DFT results

Within r2SCAN+rVV10, a superlattice of alternating (001) layers of perovskite BaTiO3 and BaZrO3 (3 and 1 cation planes in turn, stress-free, space group Pmc21) (remark: not checked against measurements) is found to have a mean Ba–X distance (X = bonded atom) of 2.867 Å, a shortest bond distance involving barium of 2.769 Å, an effective CN of Ba atoms of 11.7, a maximum displacement d_max of Ba from its ideal site of 0.15 Å, a mean Ti–X distance (X = bonded atom) of 1.926 Å and a shortest bond distance involving titanium of 1.844 Å.